{"compound": "CuHfF2", "space_group": "P2/c", "method": "DFT-r2SCAN", "density [g/cc]": 9.06, "energy relative to competing phases [meV per atom]": 114, "cohesive energy [eV atom⁻¹]": 5.50, "N(E_F) [per eV per atom]": 0.14}
{"compound": "Ag2Cu3O6", "space_group": "C2/m", "method": "DFT-r2SCAN", "density [g/cc]": 6.36, "energy relative to competing phases [meV per atom]": 67, "cohesive energy [eV atom⁻¹]": 3.58, "N(E_F) [per eV per atom]": 0.34}
{"compound": "W3Ni", "space_group": "P4/nmm", "method": "DFT-r2SCAN", "density [g/cc]": 17.40, "energy relative to competing phases [meV per atom]": 69, "cohesive energy [eV atom⁻¹]": 7.09, "N(E_F) [per eV per atom]": 0.52}
{"compound": "LuScTcAu", "space_group": "P4/nmm", "method": "DFT-PBEsol", "density [g/cc]": 11.58, "energy relative to competing phases [meV per atom]": 82, "N(E_F) [per eV per atom]": 0.62}
{"compound": "LaVAl2", "space_group": "R-3m", "method": "DFT-r2SCAN", "density [g/cc]": 4.81, "energy relative to competing phases [meV per atom]": 77, "cohesive energy [eV atom⁻¹]": 4.31, "N(E_F) [per eV per atom]": 0.58}
{"compound": "Ge2SeS", "space_group": "P21/m", "method": "rev-vdW-DF2", "density [g/cc]": 4.86, "energy relative to competing phases [meV per atom]": 18}
{"compound": "CaBi2SnO8", "space_group": "C2/m", "method": "DFT-r2SCAN", "density [g/cc]": 7.20, "energy relative to competing phases [meV per atom]": 56, "cohesive energy [eV atom⁻¹]": 4.27}
{"compound": "CuZn3O4", "space_group": "Pc", "method": "r2SCAN+U+rVV10", "density [g/cc]": 5.79, "energy relative to competing phases [meV per atom]": 92}
{"compound": "Ti2NiPd", "space_group": "Pmm2", "method": "DFT-r2SCAN", "density [g/cc]": 7.49, "energy relative to competing phases [meV per atom]": 70, "cohesive energy [eV atom⁻¹]": 4.94, "N(E_F) [per eV per atom]": 0.93}
{"compound": "Mn3SiB", "space_group": "Pm-3m", "method": "DFT-r2SCAN", "density [g/cc]": 5.26, "cohesive energy [eV atom⁻¹]": 4.14, "N(E_F) [per eV per atom]": 0.481}
{"compound": "Sc2N", "space_group": "R-3m", "method": "DFT-r2SCAN", "density [g/cc]": 3.60, "cohesive energy [eV atom⁻¹]": 5.70, "N(E_F) [per eV per atom]": 0.744}
{"compound": "HfMoO5", "space_group": "P4/nmm", "method": "r2SCAN+rVV10", "density [g/cc]": 5.12, "energy relative to competing phases [meV per atom]": 286, "cohesive energy [eV atom⁻¹]": 6.42}
{"compound": "Co2TeO6", "space_group": "P-31m", "method": "r2SCAN+rVV10", "density [g/cc]": 5.83, "energy relative to competing phases [meV per atom]": 79, "cohesive energy [eV atom⁻¹]": 4.47}
{"compound": "SrMn3O4", "space_group": "C2/c", "method": "r2SCAN+U", "density [g/cc]": 4.73, "energy relative to competing phases [meV per atom]": 32}
{"compound": "RbAgSnBi2", "space_group": "Pnma", "method": "DFT-r2SCAN", "density [g/cc]": 6.51, "energy relative to competing phases [meV per atom]": 89, "cohesive energy [eV atom⁻¹]": 2.42, "N(E_F) [per eV per atom]": 0.13}
{"compound": "CuZn2GaTe4", "space_group": "I-42m", "method": "r2SCAN+rVV10", "density [g/cc]": 5.85, "energy relative to competing phases [meV per atom]": 5, "cohesive energy [eV atom⁻¹]": 2.99}